First-principles data

Crystal  Symmetry  Case  Theory  Remark  Result
ZrRu₆P₄  P6̄m2  neutral phosphorus-site vacancy (6-fold site), supercell size: 33 atoms  r2SCAN  -  D(E) averaged from about 0.4 eV below to about 0.4 eV above EF 0.459 states/eV per atom
LaPdGe₂Si  I4mm  -  PET-OMAD-S (machine-learned potential)  -  C44 40.69 GPa; νH 0.339; longitudinal wave velocity of the polycrystalline aggregate 4.467 km/s; polycrystalline transverse sound velocity 2.207 km/s; θD from the mean sound velocity 276.3 K
La₂Pt₈P  Cm  neutral lanthanum on the platinum site (site 2 of 5), supercell size: 33 atoms  r2SCAN  -  maximum displacement of a host atom from its unrelaxed position 0.773 Å
ScAlNb₂O₈  Cm  neutral interstitial niobium, relative to the pure elements, supercell of 36 atoms  MACE-MPA-0 (machine-learned potential)  -  energy of formation 1.95 eV
Au₂GaSn₂  Cmc2₁  -  PBEsol  -  theoretical E_gap 0.00 eV
Ba₂SrInGaSn₂  P1  -  MS0  doubtful: it includes the strain energy of another functional's geometry  enthalpy of formation -0.65 eV/atom
AgZn₄  C2/m  -  HSE06  doubtful: it includes the strain energy of another functional's geometry  enthalpy of formation 0.01 eV/atom
Pt3Ga  I4/mcm  (101) surface, 4.5 Å film  r2SCAN+SOC  doubtful  D(E) averaged from about 0.2 eV below to about 0.2 eV above EF 0.814 states/eV per atom